{"formula": "bare Pt(111)", "case": "reaction SiMe3* → SiMe2* + Me* (further dissociation; following SiMe3(NMe2) → SiMe3* + NMe2*; the grafted Si is bonded to one Pt of the surface), 1.07 nm² cell", "xc": "r2SCAN+rVV10", "remark": "its electronic state is in doubt", "Bader atomic charge Q(Pt) of the reacting atom in the transition-state structure [e]": -0.06, "Bader atomic charge Q(Si) of the reacting atom in the transition-state structure [e]": 2.63, "Bader atomic charge Q(C) of the reacting atom in the transition-state structure [e]": -0.65}